orthorhombic Sr₂CaSnS₄ [Pmn2₁]; r²SCAN; mass density: 3.65 g/cc; energy above the lowest-energy combination of other phases: 30 meV atom⁻¹; cohesive energy: 4.54 eV/atom
orthorhombic RbOH [Cmc2₁]; r²SCAN; mass density: 3.61 g/cc; energy above the lowest-energy combination of other phases: -194 meV atom⁻¹; cohesive energy: 3.38 eV/atom; vs expt.: RbOH (P21/m): density 3.2 g/cm³ (298 K)
BiAsPoO2 [P21/c]; r²SCAN+rVV10; mass density: 7.97 g/cc; cohesive energy: 3.57 eV/atom
orthorhombic KCaBi [Pnma], no spin; r²SCAN; mass density: 4.20 g/cc; cohesive energy: 2.62 eV/atom
hexagonal LiIO₃ [P6₃]; r²SCAN+rVV10; mass density: 4.67 g/cc; energy above the lowest-energy combination of other phases: -62 meV atom⁻¹; cohesive energy: 3.38 eV/atom; vs expt.: density 4.502 g/cm³ (305 K)
orthorhombic SrGa₂Te₄ [Cccm]; r²SCAN; mass density: 5.18 g/cc; energy above the lowest-energy combination of other phases: -20 meV atom⁻¹; cohesive energy: 3.26 eV/atom
trigonal NaTaCl₆ [P3̄1c]; r²SCAN+rVV10; mass density: 3.39 g/cc; energy above the lowest-energy combination of other phases: 17 meV atom⁻¹; cohesive energy: 3.94 eV/atom
hexagonal Y₂FeCo₃ [P6₃/mmc]; PBEsol; mass density: 7.64 g/cc; DOS at the Fermi level: 1.28 per eV per atom
MnGa2 [P4/mmm]; r²SCAN; mass density: 6.72 g/cc; cohesive energy: 3.13 eV/atom; DOS at the Fermi level: 0.39 per eV per atom
hexagonal LaYAu₂Ge₂ [P6̄m2]; r²SCAN; mass density: 9.47 g/cc; energy above the lowest-energy combination of other phases: 6 meV atom⁻¹; cohesive energy: 4.72 eV/atom; DOS at the Fermi level: 0.45 per eV per atom
rhombohedral Cu₃ScS₃ [R3̄]; r²SCAN; mass density: 4.85 g/cc; energy above the lowest-energy combination of other phases: 10 meV atom⁻¹; cohesive energy: 4.45 eV/atom
monoclinic Hg₄O₂BrF [C2]; r²SCAN+D4; mass density: 8.41 g/cc; energy above the lowest-energy combination of other phases: 111 meV atom⁻¹
tetragonal Zr₅Nb₁₁N₄ [P4mm]; r²SCAN; mass density: 7.98 g/cc; energy above the lowest-energy combination of other phases: 34 meV atom⁻¹; cohesive energy: 6.67 eV/atom; DOS at the Fermi level: 0.98 per eV per atom
orthorhombic CsCaBr₂Cl [Imma]; PBE; mass density: 3.38 g/cc; energy above the lowest-energy combination of other phases: -1 meV atom⁻¹; cohesive energy: 3.47 eV/atom
hexagonal KSnSb [P6₃mc]; PBE; mass density: 4.09 g/cc; energy above the lowest-energy combination of other phases: -41 meV atom⁻¹; cohesive energy: 2.59 eV/atom
orthorhombic Ba₄Cu₂ZnMoO₁₀ [Fmm2]; r²SCAN; mass density: 6.22 g/cc; energy above the lowest-energy combination of other phases: 230 meV atom⁻¹; cohesive energy: 4.90 eV/atom; DOS at the Fermi level: 0.24 per eV per atom
orthorhombic KCoN [Pnma]; r²SCAN; mass density: 2.69 g/cc; energy above the lowest-energy combination of other phases: 181 meV atom⁻¹; cohesive energy: 3.37 eV/atom
monoclinic NiCoAlO₄ [P2/c]; r²SCAN+U; mass density: 5.31 g/cc; energy above the lowest-energy combination of other phases: 33 meV atom⁻¹
tetragonal Ca₂LaMg [P4/mmm]; r²SCAN; mass density: 2.80 g/cc; energy above the lowest-energy combination of other phases: 97 meV atom⁻¹; cohesive energy: 2.42 eV/atom; DOS at the Fermi level: 1.00 per eV per atom
CoNbO4 [I41md]; r²SCAN; mass density: 5.85 g/cc; energy above the lowest-energy combination of other phases: 68 meV atom⁻¹; cohesive energy: 5.92 eV/atom
monoclinic Sr₂As₂O₇ [C2/m]; r²SCAN+rVV10; mass density: 4.12 g/cc; energy above the lowest-energy combination of other phases: 63 meV atom⁻¹; cohesive energy: 5.00 eV/atom
rhombohedral Sr₂CdBr₆ [R3̄m]; vdW-DF3-opt2; mass density: 4.25 g/cc; energy above the lowest-energy combination of other phases: 71 meV atom⁻¹
rhombohedral LiCr₂AsO₆ [R3]; r²SCAN+U; mass density: 5.00 g/cc; energy above the lowest-energy combination of other phases: 47 meV atom⁻¹
beta-GaO(OH); r²SCAN; mass density: 5.41 g/cc; cohesive energy: 4.42 eV/atom; vs expt.: GaO(OH) (orthorhombic, Pnma): density 5.2 g/cm³